tetragonal CuAl2 (copper dialuminide) (I4/mcm, #140), Zn dissolved, chemical-potential range limited by precipitation of the pure elements or by vacancies forming spontaneously, without other compounds as competing phases | r²SCAN (remark: this method missed its lab check) | activation energy for Al-vacancy-mediated diffusion at equilibrium under Cu-rich conditions, referenced to the most stable site 1.63 eV | equilibrium activation energy for diffusion by the Al vacancy mechanism, relative to its most stable site (Al-rich limit) 2.10 eV